Calculated properties

At the r2SCAN+rVV10 level, ordered W₀.₅Mo₀.₅Se₀.₅S₁.₅ (space group #156) shows a percent change in lattice parameter a per 1% change in volume of 0.11 and a per cent change in c-axis length for a unit-cell volume change of 1 per cent of 0.79.

According to DFT-r2SCAN, baddeleyite-type hafnium dioxide has a percent change in lattice parameter a per 1% change in volume of 0.41, a Δb/b (%) per 1% ΔV/V of 0.08 and a per cent change in c-axis length for a unit-cell volume change of 1 per cent of 0.54.

According to DFT-r2SCAN, ordered Sc₄.₅In₁.₅N (space group #164) has a percent change in lattice parameter a per 1% change in volume of 0.33 and a per cent change in c-axis length for a unit-cell volume change of 1 per cent of 0.33.

According to r2SCAN+rVV10, Ag2HgSI2 (space group Cmc21) has a percent change in lattice parameter a per 1% change in volume of 0.12, a Δb/b (%) per 1% ΔV/V of 0.52 and a per cent change in c-axis length for a unit-cell volume change of 1 per cent of 0.36.

At the DFT-r2SCAN level, RhAs (space group Pnma) shows a percent change in lattice parameter a per 1% change in volume of 0.28, a Δb/b (%) per 1% ΔV/V of 0.32 and a per cent change in c-axis length for a unit-cell volume change of 1 per cent of 0.39.

At the DFT-r2SCAN level, Ti₃InN (space group #63) shows a percent change in lattice parameter a per 1% change in volume of 0.28, a Δb/b (%) per 1% ΔV/V of 0.52 and a per cent change in c-axis length for a unit-cell volume change of 1 per cent of 0.20.

According to r2SCAN+rVV10, MgZnTe2 (space group I-42d) has a percent change in lattice parameter a per 1% change in volume of 0.32 and a per cent change in c-axis length for a unit-cell volume change of 1 per cent of 0.35.

At the DFT-r2SCAN level, Hf₂N₂S (space group #164) shows a percent change in lattice parameter a per 1% change in volume of 0.30 and a per cent change in c-axis length for a unit-cell volume change of 1 per cent of 0.41.

At the r2SCAN+U level, Li2MnF5 (space group C2/c) shows a percent change in lattice parameter a per 1% change in volume of 0.53, a Δb/b (%) per 1% ΔV/V of 0.17 and a per cent change in c-axis length for a unit-cell volume change of 1 per cent of 0.35.

According to DFT-r2SCAN, Ti₃Si₂ (space group #127) has a percent change in lattice parameter a per 1% change in volume of 0.26 and a per cent change in c-axis length for a unit-cell volume change of 1 per cent of 0.49.

According to r2SCAN+U, AgFeV₂O₇ (space group #2) has a percent change in lattice parameter a per 1% change in volume of 0.24, a Δb/b (%) per 1% ΔV/V of 0.52 and a per cent change in c-axis length for a unit-cell volume change of 1 per cent of 0.34.

According to DFT-r2SCAN, Ca₃IrO₆ (space group #14) has a percent change in lattice parameter a per 1% change in volume of 0.35, a Δb/b (%) per 1% ΔV/V of 0.26 and a per cent change in c-axis length for a unit-cell volume change of 1 per cent of 0.35.

According to r2SCAN+rVV10, SrMo₂O₅(SeO₃)₂ (space group #2) has a percent change in lattice parameter a per 1% change in volume of 0.51, a Δb/b (%) per 1% ΔV/V of 0.06 and a per cent change in c-axis length for a unit-cell volume change of 1 per cent of 0.18.

At the DFT-r2SCAN level, ordered CaGe₀.₅Si₀.₅N₂ (space group #82) shows a percent change in lattice parameter a per 1% change in volume of 0.09 and a per cent change in c-axis length for a unit-cell volume change of 1 per cent of 0.81.

At the r2SCAN+rVV10 level, CuInSiTe₄ (space group #82) shows a percent change in lattice parameter a per 1% change in volume of 0.37 and a per cent change in c-axis length for a unit-cell volume change of 1 per cent of 0.26.

At the DFT-r2SCAN level, BaAg (space group Pnma) shows a percent change in lattice parameter a per 1% change in volume of 0.32, a Δb/b (%) per 1% ΔV/V of 0.21 and a per cent change in c-axis length for a unit-cell volume change of 1 per cent of 0.47.